LiTiO(PO4) in Pnma; r²SCAN; shortest P–O distance: 1.53 Å; shortest Ti–O distance: 1.72 Å; shortest Li–O distance: 2.05 Å
Ho3CeS6 in P2_1/m; r²SCAN; shortest Ho–S distance: 2.65 Å; shortest Ce–S distance: 2.91 Å
Cr5RbS8 in C2/m; r²SCAN; shortest Cr–S distance: 2.36 Å; shortest Rb–S distance: 3.41 Å
laihunite (Fe3Si2O8); r2SCAN+U; shortest Si–O distance: 1.61 Å; shortest Fe–O distance: 1.95 Å
LiCsCl2 in C2/c; r2SCAN+rVV10; shortest Li–Cl distance: 2.30 Å; shortest Cs–Cl distance: 3.46 Å
CrAuTe4 in P2/m; r2SCAN+rVV10; shortest Au–Te distance: 2.69 Å; shortest Cr–Te distance: 2.73 Å
CuLa3GeS7 in P6_3; r²SCAN; shortest Ge–S distance: 2.19 Å; shortest Cu–S distance: 2.25 Å; shortest La–S distance: 2.88 Å
CaLaCuSe3 in Cmcm; r2SCAN+rVV10; shortest Cu–Se distance: 2.44 Å; shortest La–Se distance: 2.97 Å; shortest Ca–Se distance: 3.00 Å